Computed values

1. Ti2NbVO8 [Cmm2], under uniaxial strain of +1.2% in the [010] direction: DFT (PBE) maximum site-projected spin moment 1.253 μ_B, E(ε) − E(0) 1.330 meV atom⁻¹, longitudinal stress in uniaxial tension (+) or compression (−) 3.178 GPa